a vacant Ga site with added H near the interface between amorphous HfO2 and the amorphous InGaZnO4 beneath it (1.0 Å into the amorphous InGaZnO4 from interface 1) was studied in HISS (remark: one site in one model; a metastable level in HSE06; includes a wider rearrangement of the stack; an unsure charge correction; its depth differs with its charge; the same calculation in HSE06 missed its lab check), where its Fermi level above the amorphous InGaZnO4 VBM at which charge states +2 and +1 have equal formation energy equals 1.12 eV. Within TASK, N_O with added H near the a-Al2O3/a-InGaZnO4 interface (2.7 Å into the amorphous Al2O3 from interface 1) (remark: one site in one model; a metastable level in HSE06; the passivant doesn't stay bonded at the defect; includes a wider rearrangement of the stack; an unsure charge correction; its depth differs with its charge; the same calculation in HSE06 missed its lab check) is found to have a Fermi level above the amorphous InGaZnO4 VBM at which charge states +5 and +4 have equal formation energy of 1.58 eV and a Fermi level above the amorphous InGaZnO4 VBM at which charge states +4 and +3 have equal formation energy of 1.18 eV. near-interface C_O with added F in a-SiO2/a-InGaZnO4 (model 2) (1.9 Å into the amorphous InGaZnO4 from interface 1) was studied in r2SCAN meta-GGA (remark: one site in one model; one charge is only metastable; the glass itself may hold the carrier; includes a wider rearrangement of the stack; its depth differs with its charge; the same calculation in HSE06 missed its lab check), where its Fermi level above the amorphous InGaZnO4 VBM at which charge states +3 and +2 have equal formation energy equals 2.31 eV.